Simulation summary

Within DFT (PBE), ScInGa2Al4N8 (I4mm) is found to have a calculated band gap of 0.28 eV.
Within GFN1-xTB (tight binding), AlIn₃N₄ (No. 12) is found to have a volume of 13.3 Å³/atom.
Within DFT (PBEsol), the LiMgP(101̄0) surface (No. 189) (5.7 Å film) is found to have an ionization energy of 3.94 eV.
aluminum arsenide was studied in PBE+D3 (remark: doubtful: it includes the strain energy of another functional's geometry), where its formation energy equals -0.48 eV atom⁻¹. Experimentally, AlAs (F-43m) has a formation enthalpy of -27.8 kcal/mol (298 K).